Si$_3$Ge (P-4m2) doped with antimony to 3.8×10²⁰ cm⁻³ (1.04% of the silicon sites), ordered-alloy crystal, periodically repeated neutral dopant, C2v site next to 2 Si and 2 Ge, fixed undoped r2SCAN cell, no spin–orbit coupling | TASK on r2SCAN geometries (remark: not checked against measurements; another form is close in energy, and other methods may prefer it) | E$_C$ at 0.33 of ΓZ minus E$_{CBM}$ (undoped host): 0.254 eV | doping-induced change in the energy of the conduction valley at 0.33 of the way along Γ→Z relative to the CBM: 0.010 eV